clean (010)-oriented NiSi surface (Pnma convention, b shorter than a and c), surface Ni atom (bonded to H and 4 Si, and to Si of the adsorbate; 0.1 Å above the adsorbate-free surface's top heavy atom) beside intact adsorbed SiH2(NHtBu)2, surface coverage 0.44 nm⁻²
functional: PBEsol ΔSCF on r2SCAN+rVV10 geometries
remark: its lab check passed, but had no case like this; the thin slab distorts; the surface is metastable, as it has a lower form
Ni 2p3/2 BE shift from the substrate signal: -0.21 eV

clean Ni(111) surface, surface Ni atom (bonded to H and 9 Ni, and to N of the adsorbate; 0.2 Å above the adsorbate-free surface's top heavy atom) beside the adsorbed product of the step N2H4 → NHNH2* + H* (N2H4 dissociates at a bond to H), surface coverage 1.20 nm⁻²
functional: PBEsol ΔSCF on r2SCAN+rVV10 geometries
remark: the product may have lower forms; about the mean of a spin-split line
Ni 2p3/2 BE shift from the substrate signal: 0.14 eV